DFT results

KNaFeF4 (I4mm) | PBEsol | cell volume per atom: 14.7 A^3/atom
BaSrHf2O6 (Amm2, #38) | SevenNet-0+D3(BJ) (machine-learned potential) | cell volume per atom: 14.3 A^3/atom
Sr2TiSnO6 (I4/m, #87), under 6 GPa | rigid-ion Morse (force field) | cell volume per atom: 12.3 A^3/atom
Cs2CoSe2 (Ibam, #72), +0.8% (100) biaxial strain | PBEsol (remark: not the ground state) | cell volume per atom: 33.7 A^3/atom
In7N2P3As2 (Cm, #8), -1% (010) biaxial strain | PBEsol | cell volume per atom: 22.4 A^3/atom
GeSiO4 (Pmma, #51) | PBE | cell volume per atom: 19.2 A^3/atom
NaMgNdHg (F-43m, #216) | MS2 (remark: not the ground state) | cell volume per atom: 26.7 A^3/atom
zinc-blende beryllium monosulfide | LDA | cell volume per atom: 13.8 A^3/atom
Ti4GeC3 (P-43m) | PBE | cell volume per atom: 15.4 A^3/atom
CuAlTi2O6 (R3, #146), +2.4% (0001) biaxial strain | MACE-MPA-0 (machine-learned potential) | cell volume per atom: 10.4 A^3/atom
WMoN2 (P-3m1, #164), -1% uniaxial deformation along [0001] | PBEsol | cell volume per atom: 9.8 A^3/atom
In4NSb3 (P3m1, #156) | PBEsol | cell volume per atom: 29.5 A^3/atom
Fe2PtNi9 (P4/mmm, #123), -1% uniaxial deformation along [100] | PBE | cell volume per atom: 11.4 A^3/atom
L11 PtCu (R-3m) | MEAM (force field) | cell volume per atom: 13.8 A^3/atom
ScY2Al3N6 (P3m1, #156) | r²SCAN | cell volume per atom: 13.5 A^3/atom
MgAl2HfO6 (P4/mmm, #123) | MACE-MPA-0 (machine-learned potential) | cell volume per atom: 9.7 A^3/atom